Computed values

We ran r2SCAN+rVV10 on CH4 on 1 ML H-capped Ge(111) (one H atop each top Ge) (coverage 0.80 per nm², intact) and found that its min. nonbonded d(H···H), adsorbate-surface is 2.61 Å and its largest change in C–H bond distance upon adsorption is 0.001 Å. When SiHCl2_ad on the NiSi(111) facet terminated by both Ni and Si and already bearing CO at a surface density of 8.6 nm⁻² (1.16 nm² cell) is calculated with r2SCAN+rVV10//rev-vdW-DF2 (remark: the same calculation in rev-vdW-DF2 missed its lab check on clean surfaces; the layer rearranges into a higher form than its reference, and a lower one may exist), the formation energy referenced to gas-phase HCl, SiH4 and H2 is -1.80 eV and the weakening of adsorption relative to the clean surface (positive if weaker) is 1.01 eV. When the reaction SiH2Cl2* → SiH2Cl* + Cl* on Si-terminated CoSi2(111) precovered with 2.7 Me-amd per nm² (1.49 nm² cell, Me-amd: N,N'-dimethylacetamidinate) is calculated with rev-vdW-DF2 (remark: this method missed its lab check on clean surfaces' barriers; the layer has a lower arrangement that the search missed; the barrier may be too low, as DFT didn't follow the whole path), the reaction barrier measured from the adsorbed reactant is 0.19 eV. When the reaction 1/2 Cl2(g) → Cl(surface) on initially bare Si(111), with adatoms and rest atoms (2×2), after adsorbing 3.9 Cl per nm² (1.53 nm² cell) is calculated with HSE06//r2SCAN+rVV10 (remark: r2SCAN+rVV10 missed its lab check on metals), the average ΔE of reaction over the coverage range from zero to the present coverage is -2.69 eV and the interval-averaged reaction energy (coverage from 2.6/nm² to the current coverage) is -2.49 eV. We ran PBEsol on HSE06 geometries on F incorporated on the O sublattice complexed with Hf incorporated on the Y sublattice in cubic yttrium oxide in Ia-3 (charge -2, spin 1, on the Y site with 6 O at a mean 2.28 Å, about C1 symmetry, nucleus: Y with 6 O at 2.24 to 2.39 Å, 3.79 Å from the atom with the most spin) and found that its N↑ − N↓ in the atom's Voronoi cell is 0.128 electrons. We ran TASK on near-interface N_O in an a-SiO2/a-InGaZnO4 stack (6.3 Å into the amorphous InGaZnO4 from interface 2) (remark: one site in one model; a metastable level in HSE06; the same calculation in HSE06 missed its lab check) and found that its +1/0 CTL referenced to the VBM of amorphous InGaZnO4 is 1.13 eV and its 0/-1 CTL referenced to the VBM of amorphous InGaZnO4 is 1.31 eV. When an In atom (bonded to 5 O; 3.66 Å from the defect) at an O vacancy holding one H (charge -1; as H on metal; the missing O was bonded to 2 Ga; nearest metals Ga at 1.4 Å, Ga at 1.7 Å, Ga at 2.6 Å, In at 2.9 Å and In at 3.5 Å) in amorphous In-Ga oxide (In:Ga = 1:2) is calculated with r2SCAN meta-GGA (remark: not checked against measurements; a learned potential made the glass; metals trap two of the electrons, and in HSE06 such forms are almost never as stable as charge +1; without the cell's charged background, about 0.2 eV higher per unit of positive charge; with the core hole its sign may differ), the In 1s binding energy shift in the initial-state approximation, relative to the In mean in the pristine film is 0.46 eV and the initial-state ΔBE(In 1s) vs. the same atom without the defect is -0.17 eV. We ran transition-state theory on r2SCAN+rVV10 on a lone Zr adatom at a square-microfaceted A step on Ag(111) (remark: this method missed its lab check on barriers; the adatom is metastable, as it's lower once it enters or rearranges the surface; functionals disagree on its spin; the prefactor is assumed, and may be tenfold off; only a scale, as the barrier is under 3 kT) and found that its single-path rate of adatom descent at the step via atomic exchange at 25 °C is 9.2e+10 s⁻¹, its single-path rate of adatom descent at the step via atomic exchange at 100 °C is 1.6e+11 s⁻¹, its single-path rate of adatom descent at the step via atomic exchange at 250 °C is 3.1e+11 s⁻¹ and its single-path rate of adatom descent at the step via atomic exchange at 400 °C is 4.4e+11 s⁻¹. We ran r2SCAN+rVV10 on wurtzite Al0.75Sc0.25N with 8.33% Mg and 8.33% Ti on the cation sublattice (stress-free, one quasi-random Al28Sc12Ti4Mg4N48 cell, uniform polarization reversal through the layered hexagonal structure) (remark: not checked against measurements) and found that its barrier height for polarization switching is 55.7 meV per formula unit, its energy of the polarization-reversed state with respect to the starting state, for a fixed dopant arrangement is 11.2 meV per formula unit and its ferroelectric polarization P_s along c, half of the total reversal 2P_s is 108.4 μC/cm². We ran binary-encounter-Bethe (BEB) theory on Hartree-Fock orbitals with an ωB97M-V threshold on gaseous AlCl(NiPr2) (name: chloro(diisopropylamido)aluminium) (remark: this method missed its lab check) and found that its σ_max (total electron-impact ionization) is 23.7 Å². We ran r2SCAN on HSE06 geometries on Ge on Al's site next to N on O's site in α-Al2O3 in R-3c (charge -1, spin 1/2, about C1 symmetry, nucleus: O with 3 Al at 1.82 to 1.98 Å and 1 Ge at 1.98 Å, 1.98 Å from the atom with the most spin, mean of 2 alike) (remark: this charge is never the stable one; in a test radical the isotropic part was over 25% off the all-electron value) and found that its isotropic ¹⁷O HFCC is -134 MHz and its electron–nuclear dipolar coupling constant T for ¹⁷O (A∥ = A_iso + 2T) is -16.4 MHz. When BAs:S (F-43m, [S] = 2.3×10²¹ cm⁻³, 6.25% of the As sublattice) (periodic array of neutral dopants, at the undoped r2SCAN lattice, no spin-orbit coupling) is calculated with HSE06 on r2SCAN geometries (remark: not checked against measurements; the Fermi level is uncertain), the Fermi energy measured from the bottom of the conduction band is 0.434 eV. When the bond-breaking step HCOOH* → HCO* + OH* on Rh(211) with a pre-adsorbed (EtCp) layer of 1.7 nm⁻² (1.78 nm² cell) is calculated with RPBE//rev-vdW-DF2 (remark: not checked against measurements), the ΔE_r (each adsorbed species calculated separately) is -0.54 eV. When Sn incorporated on the N sublattice in trigonal divanadium nitride in P-31m (the lowest of the inequivalent sites) is calculated with r2SCAN meta-GGA (remark: not checked against measurements), the Sn impurity formation energy, referenced to bulk Sn and N2 is 9.21 eV. When the band of the antisymmetric C-H stretch of CH3 bonded to Si (3 modes per cell) at the reacting site after the step SiMe2(NMe2)2 → SiMe2(NMe2)* + NMe2* on bare monoclinic HfO2(-111) (1.3 nm² cell) is calculated with r2SCAN+rVV10 (remark: such values missed their lab check in r2SCAN+rVV10; the product may have lower forms), the harmonic wavenumber of the lowest mode in the band is 3092 1/cm and the harmonic wavenumber of the highest mode in the band is 3103 1/cm. When the reactant complex of the gas-phase abstraction WOCl4 + GeH3 → WOCl3 + GeH3Cl (doublet) is calculated with ωB97X-D3(BJ), the S_rel (298 K, 1 bar, separated reactants as zero) is -138.7 J/(mol K), the r(W–Ge) for the extra bond linking the two reactants is 3.08 Å, the MBO of the extra W–Ge bond between the two reactants is 0.34, the sum of Hirshfeld atomic charges Σq over the fragment from reactant 1 is -0.09 e and the integrated spin density on the atoms of reactant 1 is 0.34. When hexagonal cobalt in P63/mmc (under a constant hydrostatic pressure of 4 GPa, in tension along [0001], other stresses relaxed, stress and strain counted from the hydrostatic state) is calculated with GGA-PBEsol, the net magnetic moment M per 2-atom cell at tensile strain ε = 0% is 3.12 Bohr magnetons, the net magnetic moment M per 2-atom cell at tensile strain ε = 1% is 3.14 Bohr magnetons, the net magnetic moment M per 2-atom cell at tensile strain ε = 2.5% is 3.16 Bohr magnetons, the net magnetic moment M per 2-atom cell at tensile strain ε = 5% is 3.2 Bohr magnetons, the net magnetic moment M per 2-atom cell at tensile strain ε = 7.5% is 3.24 Bohr magnetons and the net magnetic moment M per 2-atom cell at tensile strain ε = 10% is 3.28 Bohr magnetons. When the reaction O-H* + TiCp(NMe2)3 → O-Ti(C5H5)(NMe2)2* + HNMe2 (first ligand exchange) on (101) surface of α-cristobalite SiO2 with 4.9 Q³ silanols per nm² (1.63 nm² cell) is calculated with r2SCAN+rVV10 (remark: the saddle covers only a later part of the step; so low a frequency is only rough), the transition-state ν_imag (lower bound) is 56 1/cm. We ran rev-vdW-DF2 on the band of the symmetric C-H stretch of CH2 bonded to C and Zn (mixed with the C-H stretch of CH3 bonded to C; one mode per cell) at the reacting site after the step ZnEt2 → ZnEt* + Et* on p(2×2)-O on Ru(0001) at a quarter monolayer in hcp hollows (1.0 nm² cell) (remark: the product may have lower forms) and found that its average interatomic distance in the bonds that stretch is 1.103 Å. When an O atom (bonded to 1 H at 0.96 Å, 1 Si at 1.69 Å and 1 Hf at 2.40 Å; bonded to the added H; 1.0 Å into the amorphous SiO2 from the interface) at an O vacancy with added 2 H (charge +4; 0.5 Å into the amorphous SiO2 from the interface) in a stack of m-HfO2(001) on a-SiO2 is calculated with PBEsol ΔSCF on HSE06 geometries (remark: atoms' shifts narrowly missed their lab check; one small model of the interface; atoms move off their sites; the passivant doesn't stay bonded at the defect; includes this model's interface dipole), the O 1s binding energy shift with respect to the average peak position within the monoclinic HfO2 without the defect is 4.26 eV, the initial-state contribution to the O 1s core-level shift relative to the average line inside defect-free monoclinic HfO2 is 2.69 eV and the screening part of the O 1s XPS chemical shift, measured from the mean line position within the monoclinic HfO2 with the defect absent is 1.57 eV. We ran ωB97M-V/SMD//B3LYP-D4 on NH4⁺-assisted cleavage by F⁻ of the Ge–Si bond in a Ge(SiH3)2(OH)-SiH3 cluster representing SiGe in water (3 further explicit waters, etchant at 1 mol/L, its parts already together, direct path with no adduct) (remark: this method missed its lab check; no saddle was found, so a constrained structure stands in for it) and found that its electronic energy of the first TS for Ge–Si cleavage with Ge–F formation, relative to separated reactants is 94.9 kJ/mol. When Zn incorporated on the Si sublattice in 3C-silicon carbide in F-43m (3C polytype, charge 0, spin 1, about C3v symmetry, nucleus: Zn with 4 C at 1.96 to 2.09 Å, part of the defect, 2.08 Å from the atom with the most spin) is calculated with PBEsol on HSE06 geometries, the ⁶⁷Zn quadrupolar coupling constant C_Q is -36.6 MHz and the N↑ − N↓ in the atom's Voronoi cell is 0.151 electrons. When the gas-phase dissociative ionization e⁻ + GaMe3(py) → GaMe2(py) + CH3⁺ + 2 e⁻ (py: pyridine) is calculated with B2GP-PLYP-D3(BJ)//ωB97X-D3(BJ) (remark: not checked against measurements), the 0 K thermochemical threshold energy is 12.90 eV. We ran binary-encounter-Bethe (BEB) theory on G0W0 levels//ωB97X-D3(BJ) on gaseous ZrCl(OEt) (name: chloro(ethoxo)zirconium) (remark: not checked against measurements; a ground state's spin is unsure) and found that its total electron impact ionisation cross-section at 50 eV is 16.2 Å², its total electron impact ionisation cross-section at 70 eV is 16.9 Å², its total electron impact ionisation cross-section at 100 eV is 16.2 Å², its total electron impact ionisation cross-section at 200 eV is 12.7 Å², its total electron impact ionisation cross-section at 500 eV is 7.41 Å² and its total electron impact ionisation cross-section at 1000 eV is 4.47 Å². When a single Ir adatom at a close-packed step of Au(100) is calculated with r2SCAN+rVV10 (remark: this method missed its lab check on metal adatoms; probably depends on the cell's size; functionals disagree on its spin; one such structure, met by chance), the adsorption energy vs. the gas-phase atom in the incorporated or restructured geometry is -5.605 eV. We ran GGA-PBEsol on the band of the N-C stretch of CH3 bonded to N (mixed with the N-C stretch of CH2 bonded to C and N; the higher in wavenumber of 2 such; one mode per cell) at the reacting site after the step Hf(NEtMe)4 → Hf(NEtMe)3* + NEtMe* on bare (0001)-oriented β-Si3N4 surface (1.5 nm² cell) (remark: not checked against measurements; the product may have lower forms) and found that its out-of-plane IR intensity per cell is 15 km/mol. When N on a lattice site complexed with Si on a lattice site in cubic carbon in Fd-3m (charge -1, Cs symmetry, atom: the defect's Si, with 1 N and 3 C as neighbours) is calculated with r2SCAN meta-GGA, the largest eigenvalue of the on-site force-constant matrix (all other atoms held fixed) is 67.0 eV/Å², the middle eigenvalue of the on-site force-constant matrix with all other atoms held fixed is 52.4 eV/Å² and the self-force constant along the softest principal axis with the rest of the lattice frozen is 24.1 eV/Å². When an O atom (neighbours Ga at 1.95 Å (which has 5 O), In at 2.14 Å (5 O), In at 2.16 Å (6 O), In at 2.20 Å (6 O)) in amorphous In-Ga-Zn oxide (In:Ga:Zn = 4:1:1) (defect-free, quenched sample 5, 1 eV broadening, energy scale calibrated to ZnO's measured peak) is calculated with LAK with a full core hole on r2SCAN geometries (remark: not checked against measurements; a learned potential made the glass), the O K-edge absorption cross section at the 1st of 2 peaks is 1.01 Mb and the O K-edge XANES peak height (absolute cross section, 2nd of 2 peaks) is 0.89 Mb. We ran ωB97M-V/C-PCM//B3LYP-D4 on the breaking of the Si-N bond in a cluster model of SiBN, Si(NH2)3-NHBH2, on reaction with HF in the aqueous phase (3 further explicit waters, etchant at 1 mol/L, associative path) (remark: this method missed its lab check; probably overstates the barrier, as another protonated group would leave first; ωB97M-V's Si-N barriers are far below those from measured etch rates) and found that its Δ‡G at 25 °C (greatest increase from the reactants or any preceding local minimum) is 92.5 kJ/mol. We ran PBEsol ΔSCF on r2SCAN+rVV10 geometries on an N atom (in C3H8N; bonded to 2 C, and to Ti of the surface) of reacted Ti(NEtMe)4 (split into C9H24N3Ti (on Si and Ti) and C3H8N (on Ti)) on clean C54 TiSi2(001) surface (coverage 0.64 per nm²) (remark: its lab check passed, but had no case like this; the thin slab distorts; the surface is metastable, as it has a lower form; other products may be lower) and found that its N 1s binding energy (referenced to the Fermi level, calibrated to one measured line) is 397.75 eV. We ran r2SCAN+rVV10 on the reaction Si-H + NH3 → Si-NH2 + H2 of one molecule with one Si-H bond in amorphous hydrogenated silicon with 10 at.% hydrogen content (simulated as H12Si108) (at one 1.5 Å bond picked as typical, with the attacked Si bonded to H at 1.50, Si at 2.30, Si at 2.32 and Si at 2.32 Å, and the leaving H to 1 Si, before the molecule comes) (remark: a learned potential made the glass) and found that its Bader effective charge of the Si being attacked is 0.93 e and its Bader charge of the leaving hydrogen is -0.64 e. We ran optB88-vdW//rev-vdW-DF2 on the reaction SiHCl3* → SiCl3* + H* on Si-terminated Mo3Si(110) precovered with 11.8 N per nm² (1.35 nm² cell) (remark: the same calculation in rev-vdW-DF2 missed its lab check on clean surfaces' barriers; the surface itself rearranges; the layer rearranges into a lower form than its reference; the layer has a lower arrangement that the search missed; counts from the reactant's rearranged layer; may include a further rebuilding of the surface) and found that its reaction barrier measured from the adsorbed reactant is 0.57 eV.